Computed values

amorphous SiO₂ with fluorine, reconstructed, one impact of a neutral 25 eV Kr atom, incident along the normal, on a line that passes 0.56 Å from F 1.4 Å below the top and 0.92 Å from Si 2.3 Å below the top, slab at 0 K
functional: r2SCAN molecular dynamics
remark: the total energy wasn't well conserved; the slab is thin for this impact; one trajectory, not a mean; a learned potential made the glass
kinetic energy of the retained atoms at the end of the 491 fs run: 4.17 eV
ΔE_pot(t_end = 491 fs): 6.75 eV
total energy absorbed by the damping that represents the bulk at the final time of 491 fs: 13.11 eV